Computed values

ordered Ba0.5Sr0.5HfO3 (P4/mmm), ordered, space group P4/mmm, 67% unlike pairs | DFT (PBE) (remark: doubtful: it includes the strain energy of another functional's geometry) | total energy minus that of the P4/mmm configuration in which 33% of pairs are unlike: 1.901 meV/atom